First-principles data

Ca3Cu2O4Br2 in I4/mmm, no. 139, chlorine incorporated on the bromine sublattice (ClBr), x_Cl = 25% | LDA | density of states within about 0.4 eV of the Fermi level 0.149 states/eV per atom